Fr2PdH6 (space group Fm-3m)
functional: DFT (PBEsol)
electron effective mass: 1.19 mₑ

CaCuPtGe2 (space group I-4m2), Sr at the Ca position (SrCa), 1 out of 5
functional: DFT (r2SCAN)
D(E) averaged from about 0.4 eV below to about 0.4 eV above E_F: 0.421 states/eV per atom

Nb2Te3 (space group C2/m), (100) slab, film 6.2 angstroms in thickness
functional: v2-sregTM
electron work function: 4.6 eV

Zr2TiN (space group P6_3/mmc), (11-20) slab, film 4.8 angstroms in thickness
functional: DFT (r2SCAN)
electron work function: 3.2 eV

YGaAl2N4 (space group Pm), neutral N monovacancy (VN) (next to 1 Al, 2 Ga and 1 Y), periodic cell with 32 atoms
functional: r2SCAN+D3(BJ)-ATM
computed maximum gap around the Fermi energy: 0.963 eV
computed highest occupied to lowest unoccupied eigenvalue gap: 0.360 eV

Cs2AuBi (space group Cmcm), Te at the Bi position (TeBi), 1 out of 8
functional: DFT-LDA
remark: doubtful
total spin moment m_s of the cell: 0.001 μB
maximum local spin moment: 0.000 μB

Ti2SiGe3 (space group C2)
functional: DFT (r2SCAN)
volumetric mass density: 6.151 g/cm³
average nearest-neighbor distance: 2.598 Å
unit cell dimension a: 4.975 Å
b-axis lattice constant: 8.535 Å
c: 5.004 Å
interaxial angle β in the conventional cell: 119.7 °

TaNb3N5 (space group Cm)
functional: PET-MAD-S 1.6 (machine-learned potential)
formation energy per atom: -1.3 eV/atom

Mg12RhIn3 (space group P4/mmm), Tl at the In position (TlIn) (site 2 of 2), 1 out of 6
functional: TM
D(E) averaged from about 0.4 eV below to about 0.4 eV above E_F: 0.440 states/eV per atom

CaNiSb2 (space group P4/nmm)
functional: hybrid DFT (HSE06)
remark: doubtful: it includes the strain energy of another functional's geometry
formation energy per atom: -0.6 eV/atom

CaIrCoSi2 (space group I-4m2), neutral Si monovacancy (VSi), 25-site supercell, all Δμ = 0 relative to the elemental phases
functional: r2SCAN+rVV10
E_form: 3.9 eV

Ti2Co3Ir3 (space group R-3m)
functional: DFT (r2SCAN)
computed band gap E_g: 0.0 eV